When Pd2Ni2GeSi3 (Pm) (-1.5% biaxial strain in the (001) plane) is calculated with PET-OMat-S (machine-learned potential), the strain energy per atom is 4.150 meV/atom and the ⟨σ∥⟩ (tension positive) is -3.097 GPa. We ran PET-OMat-S (machine-learned potential) on SrPbNd4O8 (Amm2) (+3% biaxial strain in the (010) plane, other dimensions held) and found that its strain energy per atom is 19.09 meV/atom and its ⟨σ∥⟩ (tension positive) is 5.415 GPa. We ran rev-vdW-DF2 on a nanosheet of GeSb2Se4 (+1% biaxial strain in its plane) and found that its strain energy per atom is 1.273 meV/atom and its mean in-plane 2D stress (positive = tensile) is 1.055 N/m. When zinc tin trioxide (ZnSnO3) (C2/m) (+1.2% uniaxial strain along [010]) is calculated with DFT-PBEsol, the strain energy per atom is 1.188 meV/atom and the longitudinal stress in uniaxial tension (+) or compression (−) is 2.612 GPa. When ordered In0.5Ga0.5N (Cm) (+2.4% biaxial strain in the (010) plane) is calculated with GFN1-xTB (tight binding), the strain energy per atom is 8.422 meV/atom and the ⟨σ∥⟩ (tension positive) is 3.703 GPa. When HfTi3O8 (C2/m) (+4.5% biaxial strain in the (100) plane, other dimensions held) is calculated with DFT-PBEsol, the strain energy per atom is 67.20 meV/atom and the ⟨σ∥⟩ (tension positive) is 20.56 GPa. We ran PET-OMat-S (machine-learned potential) on Ta2NbMoCo8 (P3m1) (+1.6% uniaxial strain along [0001]) and found that its strain energy per atom is 2.670 meV/atom and its longitudinal stress in uniaxial tension (+) or compression (−) is 4.151 GPa. When Hf3Zr2S5Te5 (P3m1) (+1% biaxial strain in the (0001) plane) is calculated with r2SCAN+D3(BJ), the strain energy per atom is 1.578 meV/atom and the ⟨σ∥⟩ (tension positive) is 1.039 GPa. We ran DFT-PBEsol on CoCu (Pmm2) (+1.5% biaxial strain in the (001) plane) (remark: doubtful) and found that its strain energy per atom is 4.581 meV/atom. When Ti4H5 (P-42m) (+3% biaxial strain in the (001) plane, other dimensions held) is calculated with CHGNet 0.3.0 (machine-learned potential), the strain energy per atom is 11.08 meV/atom and the ⟨σ∥⟩ (tension positive) is 6.330 GPa. When a nanosheet of ordered MoTe1.5S0.5 (+2.4% biaxial strain in its plane) is calculated with optB88-vdW, the strain energy per atom is 14.05 meV/atom and the mean in-plane 2D stress (positive = tensile) is 2.541 N/m. We ran PET-MAD-S 1.6 (machine-learned potential) on InBP2 (R3m) (-2.4% biaxial strain in the (0001) plane) and found that its strain energy per atom is 9.990 meV/atom and its ⟨σ∥⟩ (tension positive) is -3.597 GPa.